Calculated properties

Task: estimate the r2SCAN+rVV10 result for a wurtzite-phase Al<sub>0.67</sub>Sc<sub>0.33</sub>N(0001) capacitor with SrO-terminated SrIrO<sub>3</sub>(001) top and bottom electrodes shorted together (8 cation planes thick, ordered alloy with zigzag chains of the rarer cation, cubic perovskite SrIrO3 strained to fit the film, single domain, polarity named as it started, at the interface that the polarization points away from) (remark: not checked against measurements; the electrode is strained by up to 5.1%; the film didn't stay uniform, so its phase and any polarization are only the starting ones; an electrode reconstructed; an interface reacted; the film reconstructed here).
Answer: areal density of contacts from the film's N to the electrode's Sr 7.2 per nm², shortest length of contacts from the film's N to the electrode's Sr 2.82 Å, mean length of contacts from the film's N to the electrode's Sr 2.98 Å, areal density of contacts from the film's Al to the electrode's Sr 12.1 per nm², shortest length of contacts from the film's Al to the electrode's Sr 3.27 Å and mean length of contacts from the film's Al to the electrode's Sr 3.50 Å